Simulation summary

Task: estimate the PBEsol ΔSCF on r²SCAN+rVV10 geometries result for a surface Hf atom (bonded to 6 O, and to N of the adsorbate; 1.8 Å below the adsorbate-free surface's top heavy atom) beside intact adsorbed benzotriazole on hydroxylated m-HfO2(-111) slab with 2.3 singly coordinated and 2.3 bridge-bonded OH groups per nm² of surface (coverage 0.76 per nm²) (remark: its lab check passed, but had no case like this; its calibration, in a metal, may not carry over; less sure for a transition metal in a compound).
Answer: core-level Hf 4f7/2 binding energy (from the vacuum level of the adsorbate-free surface, calibrated to one measured line) 21.07 eV